Relaxed structures from a DFT study of interstitial Ru in Mg3CdTe4 (P-43m)

They can include metastable forms and reference structures, such as a clean host or a free molecule. Learned potentials proposed many of the starting structures, and made any amorphous part.

A periodic cell (Cd6Mg18RuTe24, charge +1, net moment 3 μB), relaxed in DD-RSH-CAM:
49
Lattice="6.4584 -6.4584 6.4584 6.4584 -6.4584 -6.4584 6.4584 12.9167 0" pbc="T T T"
Te 8.032 -4.862 -4.865
Te 8.096 1.655 -4.805
Te 11.265 4.811 -4.801
Ru 9.716 -3.258 -3.254
Mg 9.677 -6.466 -3.222
Mg 6.413 -3.241 -3.223
Mg 9.703 0.038 -3.224
Mg 12.914 3.233 -3.214
Mg 9.684 6.475 -3.231
Te 1.658 -1.659 -1.652
Te 8.115 4.799 -1.653
Te 11.262 -11.259 -1.647
Te 8.095 -8.091 -1.636
Te 11.335 -4.869 -1.589
Te 8.063 -1.606 -1.623
Te 14.559 -1.635 -1.633
Te 4.813 1.645 -1.645
Te 11.287 1.641 -1.624
Te 11.269 8.091 -1.621
Cd 6.59 6.577 -0.127
Mg 3.233 -3.233 0.013
Mg 9.691 -3.232 0.015
Mg 16.139 -3.222 0.005
Cd 12.929 0.002 -0.002
Mg 3.232 3.227 -0.001
Mg 9.706 3.234 0.01
Mg 16.124 3.229 0.003
Cd 12.912 6.448 0
Cd 13.034 -6.581 0.113
Cd 6.371 0.092 0.094
Te 8.09 -4.817 1.625
Te 11.278 -1.631 1.624
Te 8.11 1.647 1.648
Te 14.551 1.637 1.639
Te 11.281 4.826 1.643
Te 4.869 4.878 1.593
Te 11.252 -8.099 1.651
Te 4.816 -1.641 1.654
Te 8.105 8.109 1.661
Mg 9.668 -6.439 3.225
Mg 6.466 -3.239 3.225
Mg 12.896 -3.211 3.224
Mg 9.701 -0.004 3.224
Mg 6.479 3.24 3.236
Mg 12.915 3.228 3.212
Mg 9.689 6.448 3.229
Te 8.115 -1.652 4.806
Te 11.264 1.655 4.814
Cd 12.796 6.33 6.331

A periodic cell (Cd6Mg18RuTe24, net moment 2 μB), relaxed in DD-RSH-CAM with forces of up to 0.11 eV/Å left:
49
Lattice="6.4584 -6.4584 6.4584 6.4584 -6.4584 -6.4584 6.4584 12.9167 0" pbc="T T T"
Te 8.115 -4.801 -4.808
Te 11.285 -1.691 -4.813
Te 8.109 1.623 -4.835
Te 11.299 4.83 -4.831
Mg 9.632 -6.48 -3.185
Mg 6.45 -3.214 -3.234
Mg 12.947 -3.23 -3.203
Mg 9.69 -0.03 -3.245
Mg 6.474 3.215 -3.244
Mg 12.912 3.209 -3.243
Mg 9.7 6.455 -3.231
Te 11.258 -4.808 -1.663
Te 11.28 1.613 -1.651
Te 8.12 4.794 -1.652
Te 4.811 -4.803 -1.635
Te 8.085 -1.632 -1.639
Te 14.586 -1.644 -1.629
Te 4.804 1.653 -1.646
Te 14.52 4.797 -1.615
Cd 12.91 -6.447 -0.033
Mg 3.222 -3.201 0.002
Mg 9.679 -3.22 -0.009
Mg 16.178 -3.242 0.003
Cd 0.027 0.022 -0.008
Cd 6.466 0.013 -0.026
Cd 12.929 -0.009 -0.009
Mg 3.212 3.237 -0.021
Mg 9.695 3.206 -0.004
Mg 16.147 3.223 0.005
Cd 6.481 6.404 0.004
Cd 12.892 6.466 0.006
Te 11.276 -8.081 1.626
Te 8.077 -4.803 1.629
Te 4.792 -1.586 1.645
Te 11.29 -1.646 1.631
Te 14.559 1.628 1.64
Te 11.275 4.805 1.641
Te 8.105 8.084 1.629
Ru 4.739 1.621 1.721
Te 8.095 1.634 1.653
Mg 9.676 -6.446 3.212
Mg 6.442 -3.193 3.211
Mg 9.705 -0.008 3.226
Mg 12.92 3.217 3.233
Mg 9.701 6.46 3.231
Te 8.096 -8.088 4.805
Te 4.828 -4.805 4.814
Te 8.094 -1.63 4.805
Te 11.303 1.611 4.831

A periodic cell (Cd6Mg18RuTe24, charge -1, net moment 1 μB), relaxed in DD-RSH-CAM:
49
Lattice="6.4584 -6.4584 6.4584 6.4584 -6.4584 -6.4584 6.4584 12.9167 0" pbc="T T T"
Te 8.155 1.604 -4.867
Te 11.321 4.749 -4.883
Te 7.992 -4.835 -4.843
Ru 10.281 -3.823 -3.844
Mg 9.788 -6.504 -3.294
Mg 12.958 3.174 -3.267
Mg 9.756 6.422 -3.3
Mg 6.51 -3.182 -3.189
Mg 9.661 -0.069 -3.197
Te 4.915 1.541 -1.775
Te 8.134 -8.129 -1.703
Te 14.567 -1.685 -1.678
Te 11.323 1.601 -1.675
Te 8.179 4.749 -1.728
Te 11.308 8.047 -1.683
Te 8.059 -1.594 -1.611
Te 11.291 -4.899 -1.511
Mg 9.728 -9.716 -0.066
Cd 6.517 -6.486 -0.055
Mg 16.177 -3.291 -0.069
Mg 9.648 -3.19 -0.082
Mg 3.355 3.103 -0.084
Cd 6.602 6.402 -0.091
Cd 13.053 -6.571 -0.026
Mg 3.285 -3.272 -0.04
Cd 12.947 -0.042 -0.037
Mg 9.731 3.172 -0.027
Cd 5.422 1.047 1.047
Te 11.314 -8.148 1.576
Te 8.127 -4.855 1.591
Te 4.875 -1.751 1.596
Te 11.307 -1.664 1.592
Te 14.605 1.6 1.585
Te 11.331 4.789 1.587
Te 4.816 4.929 1.552
Te 8.154 8.051 1.601
Te 8.194 1.639 1.654
Mg 9.734 -6.491 3.145
Mg 12.942 -3.274 3.147
Mg 6.496 -3.284 3.194
Mg 9.722 -0.047 3.199
Mg 6.429 3.174 3.197
Mg 12.949 3.176 3.171
Mg 9.721 6.392 3.194
Te 14.618 4.754 4.744
Te 8.176 -1.735 4.777
Te 11.351 1.579 4.786
Te 11.313 8.029 4.783
Cd 12.962 6.353 6.371

A periodic cell (Cd6Mg18RuTe24, charge -2), relaxed in DD-RSH-CAM:
49
Lattice="6.4584 -6.4584 6.4584 6.4584 -6.4584 -6.4584 6.4584 12.9167 0" pbc="T T T"
Cd 12.789 6.448 -6.359
Te 8.062 -4.793 -4.818
Te 8.013 1.6 -4.761
Te 11.143 4.856 -4.724
Mg 12.779 -3.162 -3.274
Mg 9.737 -0.058 -3.28
Mg 9.631 -6.454 -3.24
Mg 6.467 -3.207 -3.196
Mg 6.427 3.228 -3.157
Mg 12.826 3.254 -3.169
Mg 9.529 6.543 -3.119
Ru 8.989 9.113 -2.595
Te 4.886 -4.779 -1.631
Te 11.227 -4.826 -1.62
Te 14.452 -1.673 -1.588
Te 8.086 -1.588 -1.618
Te 1.607 -1.481 -1.564
Te 11.196 1.626 -1.588
Te 17.691 1.64 -1.612
Te 4.768 1.659 -1.586
Te 8.042 4.726 -1.557
Te 14.484 4.882 -1.617
Cd 7.459 7.562 -1.032
Cd 12.846 -6.478 0.04
Mg 9.628 -3.229 0.006
Cd 6.396 -0.003 0.031
Cd 12.819 -0.034 0.047
Mg 16.065 3.241 -0.031
Mg 9.567 9.623 -0.007
Mg 16.049 -3.228 0.075
Mg 9.631 3.211 0.078
Mg 3.269 3.308 0.119
Cd 12.798 6.437 0.077
Te 14.475 1.685 1.54
Te 4.909 4.952 1.543
Te 8.046 -4.805 1.648
Te 4.753 -1.662 1.638
Te 11.181 -8.124 1.696
Te 11.194 -1.668 1.704
Te 8.01 1.614 1.699
Te 11.228 4.795 1.738
Te 8.024 8.116 1.802
Mg 6.396 -3.232 3.244
Mg 9.631 -6.412 3.275
Mg 9.598 -0.008 3.303
Mg 9.597 6.444 3.292
Mg 12.9 3.197 3.369
Te 8.025 -1.684 4.882
Te 11.085 1.649 4.88

A periodic cell (Cd6Mg18RuTe24, charge +4, net moment 2 μB), relaxed in DD-RSH-CAM with forces of up to 0.10 eV/Å left:
49
Lattice="6.4584 -6.4584 6.4584 6.4584 -6.4584 -6.4584 6.4584 12.9167 0" pbc="T T T"
Te 8.113 1.645 -4.797
Te 11.271 4.84 -4.72
Te 8.006 -4.568 -4.608
Te 11.371 -1.863 -4.635
Mg 5.847 -3.218 -3.253
Mg 9.649 -6.554 -3.219
Ru 9.717 -3.234 -3.24
Mg 9.727 0.097 -3.211
Mg 12.913 3.23 -3.213
Mg 9.577 6.434 -3.22
Te 11.378 -4.63 -1.877
Te 8.012 -1.859 -1.907
Te 4.792 1.609 -1.671
Te 11.304 -11.169 -1.618
Te 1.647 -1.646 -1.628
Te 11.342 1.595 -1.641
Te 8.078 4.71 -1.626
Te 14.492 4.865 -1.649
Te 14.738 -1.568 -1.538
Te 11.095 8.024 -1.539
Cd 6.814 6.752 -0.285
Mg 3.228 3.223 -0.112
Mg 9.818 3.25 -0.05
Mg 16.012 3.209 -0.056
Cd 12.974 0.005 0.008
Cd 12.865 6.45 0.006
Mg 9.69 -3.228 0.057
Mg 16.228 -3.232 0.077
Mg 9.605 9.687 0.074
Cd 13.171 -6.738 0.288
Cd 6.203 0.287 0.293
Te 11.041 -7.957 1.524
Te 8.325 1.51 1.536
Te 8.031 -4.763 1.568
Te 11.342 -1.69 1.569
Te 4.801 -1.646 1.657
Te 14.537 1.645 1.653
Te 11.295 4.818 1.654
Te 8.104 8.081 1.743
Mg 9.525 -6.369 3.225
Mg 6.485 -3.206 3.221
Mg 12.886 -3.248 3.221
Mg 9.845 -0.087 3.23
Mg 7.049 3.229 3.208
Mg 12.911 3.227 3.217
Mg 9.8 6.488 3.244
Te 8.125 -1.612 4.792
Te 11.273 1.638 4.841
Cd 12.576 6.159 6.173

A periodic cell (Cd6Mg18RuTe24, charge -2, net moment 2 μB), relaxed in DD-RSH-CAM:
49
Lattice="6.4584 -6.4584 6.4584 6.4584 -6.4584 -6.4584 6.4584 12.9167 0" pbc="T T T"
Cd 12.797 6.466 -6.342
Te 8.106 -4.787 -4.85
Te 8.017 1.595 -4.778
Te 11.155 4.87 -4.698
Mg 6.536 -3.167 -3.253
Mg 12.778 -3.148 -3.283
Mg 9.745 -0.035 -3.292
Mg 9.653 -6.432 -3.24
Mg 6.423 3.201 -3.184
Mg 12.82 3.272 -3.104
Mg 9.479 6.511 -3.066
Ru 9.025 9.091 -2.508
Te 8.04 -7.997 -1.612
Te 11.237 -4.805 -1.627
Te 4.974 -4.711 -1.646
Te 14.452 -1.694 -1.575
Te 8.104 -1.559 -1.627
Te 11.166 1.643 -1.57
Te 17.725 1.646 -1.612
Te 4.76 1.655 -1.609
Te 8.033 4.652 -1.557
Cd 7.434 7.505 -0.959
Mg 16.091 3.263 -0.064
Cd 12.857 -6.469 0.011
Mg 9.641 -3.203 -0.009
Cd 6.359 -0.027 0.011
Cd 12.803 -0.03 0
Mg 16.058 -3.22 0.092
Mg 9.61 3.195 0.116
Mg 3.29 3.329 0.085
Cd 12.797 6.435 0.079
Mg 9.441 9.54 0.088
Te 14.507 1.669 1.475
Te 4.912 4.968 1.533
Te 8.039 -4.776 1.612
Te 4.71 -1.685 1.625
Te 11.21 -8.097 1.661
Te 11.203 -1.652 1.699
Te 7.964 1.594 1.69
Te 11.242 4.781 1.751
Te 7.975 8.059 1.937
Mg 9.636 -6.378 3.218
Mg 6.394 -3.221 3.222
Mg 9.573 -0.004 3.284
Mg 12.896 3.109 3.381
Mg 9.624 6.421 3.352
Te 8.064 -7.879 4.848
Te 8.021 -1.685 4.86
Te 11.038 1.637 4.878

A periodic cell (Cd6Mg18RuTe24, charge +1, net moment 1 μB), relaxed in DD-RSH-CAM:
49
Lattice="6.4584 -6.4584 6.4584 6.4584 -6.4584 -6.4584 6.4584 12.9167 0" pbc="T T T"
Te 8.003 -4.781 -4.826
Te 8.087 1.565 -4.814
Te 11.279 4.827 -4.811
Mg 9.727 -0.103 -3.286
Mg 12.895 3.186 -3.251
Mg 9.456 -6.472 -3.179
Mg 6.336 -3.178 -3.247
Mg 6.488 3.15 -3.151
Mg 9.7 6.473 -3.215
Te 11.26 -4.812 -1.838
Te 11.257 -11.183 -1.666
Te 8.118 -1.706 -1.7
Te 11.31 1.525 -1.677
Te 4.779 -4.766 -1.593
Te 14.654 -1.647 -1.599
Te 8.168 4.756 -1.648
Te 14.449 4.796 -1.588
Te 4.808 1.637 -1.424
Cd 12.874 -6.428 -0.068
Cd 6.426 -6.403 0.049
Mg 9.715 -3.256 -0.049
Mg 16.183 -3.288 0.048
Mg 3.182 -3.138 0.005
Cd 12.96 -0.053 0.018
Cd 6.693 -0.033 -0.031
Cd 19.296 0.023 -0.047
Mg 9.807 3.202 -0.044
Mg 3.041 3.293 -0.04
Mg 16.109 3.259 0.028
Cd 6.547 6.358 -0.001
Te 11.21 -7.984 1.63
Te 8.083 -4.742 1.649
Te 11.341 -1.747 1.634
Te 4.756 -1.392 1.611
Ru 4.737 1.635 1.609
Te 8.223 1.624 1.644
Te 4.869 4.61 1.614
Te 8.113 8.087 1.63
Te 14.554 1.626 1.652
Te 11.294 4.811 1.659
Mg 6.387 -3.115 3.167
Mg 9.815 -0.052 3.221
Mg 9.72 6.479 3.23
Mg 9.64 -6.384 3.3
Mg 6.651 3.231 3.257
Mg 12.91 3.198 3.251
Te 8.056 -1.571 4.745
Te 14.504 4.858 4.814
Te 11.33 1.568 4.878

A periodic cell (Cd6Mg18RuTe24, charge +1, net moment 3 μB), relaxed in DD-RSH-CAM with forces of up to 0.11 eV/Å left:
49
Lattice="6.4584 -6.4584 6.4584 6.4584 -6.4584 -6.4584 6.4584 12.9167 0" pbc="T T T"
Te 8.141 -4.825 -4.86
Te 8.101 1.619 -4.806
Te 11.302 4.835 -4.81
Mg 6.429 -3.251 -3.268
Mg 9.737 -0.022 -3.269
Mg 6.468 3.215 -3.2
Mg 12.888 3.196 -3.227
Mg 9.705 6.463 -3.219
Mg 9.552 -6.509 -3.12
Mg 12.992 -3.142 -3.129
Te 11.29 -4.838 -1.691
Te 8.185 -1.741 -1.731
Te 8.135 4.792 -1.651
Te 11.273 -11.228 -1.637
Te 4.813 -4.79 -1.622
Te 14.631 -1.613 -1.584
Te 4.825 1.628 -1.553
Te 11.278 1.587 -1.619
Te 14.478 4.78 -1.577
Cd 6.613 -0.14 -0.157
Mg 3.139 3.341 -0.081
Cd 12.916 -6.46 0.018
Mg 9.718 -3.264 0.016
Mg 16.188 -3.256 0.036
Mg 3.201 -3.184 -0.006
Cd 12.943 -0.014 0.031
Mg 9.684 3.2 0.004
Mg 16.128 3.231 0.035
Cd 6.529 6.449 -0.045
Cd 12.867 6.476 0.037
Te 8.073 -4.795 1.646
Te 11.286 -1.66 1.649
Te 4.793 -1.512 1.612
Ru 4.776 1.603 1.594
Te 7.996 1.625 1.621
Te 4.873 4.757 1.6
Te 8.103 8.104 1.639
Te 11.261 -8.065 1.651
Te 14.558 1.631 1.666
Te 11.252 4.799 1.651
Mg 6.411 -3.181 3.197
Mg 9.694 0.022 3.194
Mg 12.906 3.22 3.233
Mg 9.71 6.482 3.228
Mg 9.659 -6.429 3.253
Te 8.049 -1.577 4.758
Te 11.282 1.611 4.824
Te 14.535 4.832 4.803
Cd 12.893 6.455 6.415

A periodic cell (Cd6Mg18RuTe24, charge +3, net moment 3 μB), relaxed in DD-RSH-CAM:
49
Lattice="6.4584 -6.4584 6.4584 6.4584 -6.4584 -6.4584 6.4584 12.9167 0" pbc="T T T"
Te 8.1 1.646 -4.806
Te 11.245 4.819 -4.751
Te 8.142 -4.543 -4.558
Mg 9.679 -6.563 -3.204
Mg 5.984 -3.225 -3.233
Ru 9.982 -3.203 -3.22
Mg 9.726 0.098 -3.232
Mg 12.89 3.216 -3.212
Mg 9.594 6.449 -3.233
Te 8.113 -1.87 -1.899
Te 11.404 -4.854 -1.659
Te 4.814 1.613 -1.677
Te 14.494 4.841 -1.654
Te 11.269 -11.192 -1.635
Te 1.654 -1.637 -1.633
Te 14.643 -1.609 -1.595
Te 11.3 1.618 -1.613
Te 8.094 4.75 -1.636
Te 11.132 8.03 -1.564
Cd 6.692 6.658 -0.196
Mg 3.274 3.249 -0.084
Mg 16.171 -3.238 0.031
Cd 12.951 -0.007 -0.004
Mg 16.031 3.224 -0.031
Mg 9.764 3.261 -0.006
Cd 12.876 6.447 -0.001
Mg 9.623 9.678 0.048
Mg 9.711 -3.257 0.058
Cd 13.099 -6.649 0.183
Cd 6.242 0.251 0.256
Te 11.107 -8.009 1.559
Te 8.045 -4.79 1.585
Te 4.819 -1.667 1.643
Te 11.306 -1.66 1.598
Te 8.229 1.586 1.611
Te 14.528 1.639 1.639
Te 4.957 4.837 1.627
Te 11.292 4.834 1.663
Te 8.093 8.104 1.707
Mg 9.576 -6.395 3.209
Mg 6.491 -3.228 3.23
Mg 12.904 -3.222 3.215
Mg 9.784 -0.048 3.242
Mg 6.735 3.232 3.231
Mg 12.915 3.228 3.213
Mg 9.73 6.475 3.232
Te 8.129 -1.641 4.802
Te 11.277 1.655 4.825
Cd 12.564 6.152 6.159

A periodic cell (Cd6Mg18RuTe24, charge +3, net moment 5 μB), relaxed in HSE06:
49
Lattice="6.4584 -6.4584 6.4584 6.4584 -6.4584 -6.4584 6.4584 12.9167 0" pbc="T T T"
Te 8.12 -4.773 -4.787
Te 11.254 -1.682 -4.786
Te 11.275 4.823 -4.771
Mg 9.666 -6.618 -3.224
Mg 6.262 -3.236 -3.225
Ru 9.688 -3.229 -3.229
Mg 9.709 0.163 -3.226
Mg 12.916 3.229 -3.216
Mg 9.656 6.46 -3.229
Te 11.255 -4.787 -1.683
Te 8.121 -1.669 -1.686
Te 4.831 1.61 -1.687
Te 11.265 -11.226 -1.628
Te 1.652 -1.651 -1.63
Te 14.6 -1.613 -1.611
Te 11.319 1.637 -1.608
Te 8.115 4.768 -1.633
Te 14.516 4.821 -1.609
Te 11.238 8.071 -1.609
Mg 3.23 3.23 -0.155
Cd 6.699 6.668 -0.216
Mg 16.175 -3.21 0.018
Cd 12.961 0.006 -0.005
Mg 16.079 3.203 0.01
Mg 9.756 3.256 0.009
Cd 12.877 6.449 -0.005
Mg 9.66 9.668 0.017
Cd 13.079 -6.642 0.174
Mg 9.687 -3.228 0.151
Cd 6.298 0.179 0.176
Te 11.208 -8.072 1.614
Te 8.056 -4.839 1.62
Te 14.535 -4.787 1.621
Te 4.837 -1.671 1.623
Te 11.319 -1.617 1.621
Te 8.168 1.617 1.616
Te 14.537 1.624 1.655
Te 11.296 4.836 1.655
Te 8.1 8.096 1.687
Mg 9.623 -6.448 3.223
Mg 6.466 -3.256 3.224
Mg 12.907 -3.202 3.225
Mg 9.753 -0.007 3.223
Mg 6.654 3.238 3.235
Mg 12.915 3.229 3.213
Mg 9.722 6.461 3.23
Te 8.086 -1.61 4.769
Te 11.267 1.649 4.832
Cd 12.682 6.246 6.242

A periodic cell (Cd6Mg18RuTe24, charge -2, net moment 2 μB), relaxed in HSE06:
49
Lattice="6.4584 -6.4584 6.4584 6.4584 -6.4584 -6.4584 6.4584 12.9167 0" pbc="T T T"
Cd 12.805 6.459 -6.34
Te 8.099 -4.789 -4.85
Te 8.017 1.594 -4.781
Te 11.162 4.871 -4.706
Mg 6.522 -3.167 -3.253
Mg 12.774 -3.149 -3.284
Mg 9.744 -0.038 -3.293
Mg 9.649 -6.434 -3.24
Mg 6.424 3.206 -3.183
Mg 12.822 3.273 -3.109
Mg 9.485 6.512 -3.068
Ru 9.02 9.086 -2.499
Te 8.034 -7.995 -1.603
Te 11.236 -4.81 -1.627
Te 4.962 -4.712 -1.641
Te 14.455 -1.69 -1.576
Te 8.094 -1.559 -1.626
Te 11.172 1.641 -1.569
Te 17.729 1.638 -1.603
Te 4.758 1.653 -1.61
Te 8.027 4.67 -1.55
Cd 7.443 7.514 -0.965
Mg 16.095 3.266 -0.055
Cd 12.856 -6.471 0.01
Mg 9.643 -3.2 -0.009
Cd 6.355 -0.027 0.011
Cd 12.808 -0.029 0.001
Mg 16.064 -3.22 0.091
Mg 9.609 3.198 0.114
Mg 3.288 3.33 0.087
Cd 12.792 6.437 0.083
Mg 9.441 9.54 0.093
Te 14.505 1.671 1.486
Te 4.917 4.975 1.528
Te 8.036 -4.777 1.609
Te 4.714 -1.679 1.621
Te 11.215 -8.093 1.659
Te 11.208 -1.645 1.699
Te 7.964 1.591 1.689
Te 11.242 4.783 1.746
Te 7.965 8.048 1.923
Mg 9.638 -6.386 3.214
Mg 6.389 -3.223 3.221
Mg 9.577 -0.004 3.284
Mg 9.627 6.422 3.347
Mg 12.893 3.11 3.381
Te 8.064 -7.89 4.844
Te 8.021 -1.684 4.857
Te 11.054 1.627 4.887

A periodic cell (Cd6Mg18RuTe24, charge -2), relaxed in HSE06:
49
Lattice="6.4584 -6.4584 6.4584 6.4584 -6.4584 -6.4584 6.4584 12.9167 0" pbc="T T T"
Cd 12.813 6.446 -6.338
Te 8.074 -4.783 -4.824
Te 8.021 1.604 -4.78
Te 11.16 4.861 -4.714
Mg 12.777 -3.151 -3.278
Mg 9.739 -0.046 -3.286
Mg 9.634 -6.442 -3.234
Mg 6.464 -3.206 -3.204
Mg 6.418 3.222 -3.18
Mg 12.832 3.263 -3.148
Mg 9.546 6.534 -3.087
Ru 9.013 9.094 -2.529
Te 8.035 -8.029 -1.6
Te 4.905 -4.782 -1.608
Te 11.231 -4.816 -1.619
Te 14.461 -1.672 -1.583
Te 8.077 -1.575 -1.626
Te 11.191 1.638 -1.577
Te 17.708 1.634 -1.597
Te 4.756 1.652 -1.602
Te 8.022 4.723 -1.555
Cd 7.464 7.54 -1.005
Cd 12.854 -6.469 0.02
Mg 9.631 -3.206 -0.001
Cd 6.366 -0.019 0.014
Cd 12.834 -0.011 0.034
Mg 16.083 3.246 -0.022
Mg 9.521 9.615 0.005
Mg 16.076 -3.219 0.078
Mg 9.611 3.212 0.095
Mg 3.276 3.322 0.102
Cd 12.791 6.424 0.091
Te 4.915 4.969 1.532
Te 8.042 -4.794 1.629
Te 4.728 -1.659 1.627
Te 14.501 1.671 1.557
Te 11.201 -8.104 1.683
Te 11.205 -1.645 1.69
Te 7.981 1.601 1.691
Te 11.227 4.779 1.74
Te 8.005 8.088 1.822
Mg 6.38 -3.233 3.225
Mg 9.613 -6.417 3.256
Mg 9.591 -0.006 3.288
Mg 9.62 6.437 3.307
Mg 12.896 3.157 3.357
Te 8.005 -7.943 4.846
Te 8.015 -1.681 4.866
Te 11.101 1.624 4.886

A periodic cell (Cd6Mg18RuTe24, charge +3, net moment 1 μB), relaxed in DD-RSH-CAM with forces of up to 0.12 eV/Å left:
49
Lattice="6.4584 -6.4584 6.4584 6.4584 -6.4584 -6.4584 6.4584 12.9167 0" pbc="T T T"
Te 8.092 1.648 -4.837
Te 11.272 4.813 -4.758
Te 8.235 -4.57 -4.618
Te 11.147 -1.891 -4.618
Mg 9.681 -6.592 -3.207
Mg 6.192 -3.199 -3.21
Mg 9.689 0.126 -3.209
Mg 12.918 3.228 -3.205
Mg 9.635 6.447 -3.238
Ru 9.677 -3.213 -2.93
Te 11.36 -4.821 -1.688
Te 7.998 -1.614 -1.657
Te 4.82 1.602 -1.716
Te 11.262 -11.186 -1.643
Te 14.658 -1.615 -1.613
Te 11.32 1.619 -1.631
Te 8.117 4.729 -1.645
Te 14.512 4.834 -1.625
Te 11.182 8.075 -1.615
Te 8.111 11.262 -1.645
Cd 6.804 6.752 -0.316
Mg 3.23 3.23 -0.214
Mg 16.179 -3.231 0.034
Cd 12.968 -0.017 -0.027
Mg 9.785 3.242 -0.004
Mg 16.05 3.214 0.001
Cd 12.866 6.475 -0.024
Mg 9.658 9.69 0.031
Mg 9.687 -3.228 0.129
Cd 13.077 -6.655 0.158
Cd 6.304 0.185 0.156
Te 11.164 -8.058 1.591
Te 8.048 -4.816 1.607
Te 4.82 -1.649 1.625
Te 11.332 -1.644 1.606
Te 8.215 1.599 1.587
Te 14.532 1.617 1.646
Te 11.299 4.841 1.645
Te 8.106 8.105 1.698
Mg 9.6 -6.434 3.2
Mg 6.468 -3.225 3.201
Mg 12.908 -3.234 3.204
Mg 9.781 -0.021 3.194
Mg 6.74 3.201 3.244
Mg 12.915 3.229 3.189
Mg 9.742 6.472 3.22
Te 8.1 -1.6 4.735
Te 11.265 1.653 4.817
Cd 12.572 6.163 6.141

A periodic cell (Cd6Mg18RuTe24, charge +3, net moment 5 μB), relaxed in DD-RSH-CAM:
49
Lattice="6.4584 -6.4584 6.4584 6.4584 -6.4584 -6.4584 6.4584 12.9167 0" pbc="T T T"
Te 8.113 -4.779 -4.789
Te 11.26 -1.675 -4.789
Te 11.273 4.818 -4.772
Mg 9.662 -6.628 -3.223
Mg 6.248 -3.24 -3.223
Ru 9.688 -3.229 -3.224
Mg 9.714 0.174 -3.224
Mg 12.916 3.23 -3.219
Mg 9.656 6.457 -3.234
Te 11.258 -4.792 -1.674
Te 8.118 -1.664 -1.676
Te 4.824 1.617 -1.689
Te 11.258 -11.221 -1.637
Te 1.655 -1.657 -1.638
Te 14.612 -1.618 -1.612
Te 11.317 1.645 -1.608
Te 8.121 4.762 -1.641
Te 14.519 4.813 -1.61
Te 11.224 8.075 -1.61
Mg 3.23 3.23 -0.152
Cd 6.706 6.673 -0.229
Mg 16.176 -3.217 0.022
Cd 12.963 0.004 -0.009
Mg 16.08 3.201 0.011
Mg 9.754 3.258 0.01
Cd 12.874 6.45 -0.008
Mg 9.658 9.676 0.021
Cd 13.08 -6.647 0.172
Mg 9.688 -3.229 0.166
Cd 6.301 0.183 0.172
Te 11.201 -8.074 1.62
Te 8.056 -4.836 1.626
Te 14.534 -4.785 1.627
Te 4.838 -1.672 1.629
Te 11.318 -1.62 1.627
Te 8.174 1.62 1.621
Te 14.542 1.626 1.658
Te 11.291 4.833 1.659
Te 8.102 8.101 1.687
Mg 9.621 -6.444 3.225
Mg 6.467 -3.254 3.227
Mg 12.905 -3.204 3.227
Mg 9.755 -0.009 3.225
Mg 6.667 3.241 3.235
Mg 12.916 3.229 3.208
Mg 9.721 6.463 3.225
Te 8.095 -1.618 4.766
Te 11.264 1.656 4.824
Cd 12.674 6.24 6.229
